Calculated properties

pristine (100) surface of TiN, reaction [C4H9S]* + Ru(EtCp)(NC4H4) → EtCp* + [C4H9S]Ru(NC4H4) (Ru(EtCp)(NC4H4) = (ethylcyclopentadienyl)(pyrrolyl)ruthenium) at a full inhibitor layer of butanethiol (bound by BuSH → C4H9S* + ½ H2; 5.6 per nm²), 1.78 nm² of surface per supercell by rev-vdW-DF2//r2SCAN+rVV10 (remark: not checked against measurements; from a constrained structure, not a true saddle; its electronic state is in doubt; the reference layer relaxed to a lower form) -> activation barrier (from the adsorbed state) 8.79 eV
Mo(110) + (2×1)-O(3-fold hollow) at θ = 1/2, reaction Ru(tmm)(CO)3 → Ru(CO)3* + tmm* (Ru(tmm)(CO)3 = tricarbonyl(trimethylenemethane)ruthenium), 1.12 nm² of surface per supercell by rev-vdW-DF2//r2SCAN+rVV10 (remark: r2SCAN+rVV10 missed its lab check on barriers; a lower, reacted state exists; crowded by its periodic images) -> activation barrier (from the adsorbed state) 0.48 eV
clean (110) facet of W, reaction Mo(PhEt)2 → C16H19Mo* + H* (by C-H scission; Mo(PhEt)2 = bis(ethylbenzene)molybdenum) at a full inhibitor layer of aniline (bound by aniline → C6H6N* + ½ H2; 2.7 per nm²), 1.48 nm² of surface per supercell by r2SCAN+rVV10 (remark: not checked against measurements) -> activation barrier (from the adsorbed state) 1.19 eV
α-cristobalite SiO<sub>2</sub>(101) with a surface NH<sub>2</sub> density of 4.9 nm⁻², reaction Mo(CO)6 → MoC6O6(NH2)* (in which the surface's Si-N bond parts, with what it took from the surface in brackets), 1.63 nm² of surface per supercell by r2SCAN+rVV10 (remark: this method missed its lab check on barriers; the slab has a lower form; the surface is metastable, as it has a lower form) -> activation barrier (from the adsorbed state) 1.52 eV, transition-state energy (relative to the separated reactants) 1.00 eV